DFT results

PtCr₂O₆ (No. 136) by DFT-r2SCAN -> maximum local magnetic moment 1.87 μ_B, spontaneous magnetization 0.52 T, absolute DOS spin polarization at EF 100 %, energy of the lowest non-ferromagnetic order relative to the ferromagnetic state 24 meV per magnetic atom
KBa₂Nb₂MoO₉ (No. 164) by r2SCANh -> maximum local magnetic moment 1.46 μ_B, spontaneous magnetization 0.00 T, energy of the lowest non-ferromagnetic order relative to the ferromagnetic state -118 meV per magnetic atom